Computed values

DFT-PBEsol run on orthorhombic ordered MgSi0.25Ge0.75 (Amm2, No. 38) finished: volume = 19 Å³/atom
PET-OMat-S (machine-learned potential) run on tetragonal SnPbSi2Ge4 (I-4, No. 82), under biaxial strain of -2% in the (001) plane finished: volume = 26 Å³/atom
DFT-PBE run on cubic SrCaHfTiO6 (F-43m, No. 216) finished: volume = 13 Å³/atom
PBE+D3(BJ) run on rhombohedral CaNSe3 (R-3, No. 148) finished: volume = 22 Å³/atom